Calculated properties

formula  space group  experiment  method  modulus of rigidity (G) [GPa]  modulus of elasticity [GPa]
Ba3SiO  Pnma  -  r2SCAN+rVV10  14  37
tetragonal ZrFe₄Al₈  I4/mmm  -  r2SCAN  95  228
cubic Cu₃B₇O₁₂  F4̄3c  -  r2SCAN+U  46  121
InSi18As6  P1  -  r2SCAN  39  99
BaZrP2  R-3m  -  PBEsol  45  112
tetragonal Sc₉Co₄Ga₂Si  P4/mmm  -  r2SCAN  52  130
ScMgGeAs  Cmcm  -  r2SCAN  23.1  62.1
trigonal Zr₂₅Pd₃Ge₁₂  P3̄1m  -  r2SCAN  64  164
tetragonal Mg₁₂Zn₂AlMoTe₁₆  I4̄2m  -  r2SCAN+rVV10  13  35
Ti4Au4N3  P4/mmm  -  r2SCAN  38  105
Na2Si2O5  Pbcn  Na2Si2O5 (amorphous): shear modulus = 22.9 GPa, Young's modulus = 60.3 GPa  r2SCAN  36  92
Zr2Cu2As3  P63/mmc  -  r2SCAN  47  125
monoclinic NiHfTi₁₂O₂₈  C2/m  -  r2SCAN+U  113  289
HgZn2O3  Fdd2  -  r2SCAN  24  69
monoclinic Y₅AlTe₄  C2/m  -  r2SCAN  33  83
rhombohedral CaTh₂N₃F  R3̄m  -  r2SCAN+rVV10  54  142
wolframite nickel tungstate  -  -  r2SCAN+U  75  196
TiCuSi  P4/nmm  -  LDA  92  235
tetragonal ZrTe₄  P4/mcc  -  r2SCAN+rVV10  25  58
rhombohedral Li₆Cu₇  R3̄m  -  r2SCAN  28  72
cubic SnB₃O₆  Pa3̄  -  r2SCAN  9  20
Rb2NaGdH6  Fm-3m  -  r2SCAN+rVV10  15  36
cubic Ge₂₀Si₃  Pm3̄n  -  r2SCAN  45  110
tetragonal Ti₆C₂O  P4₂/mnm  -  r2SCAN  121  301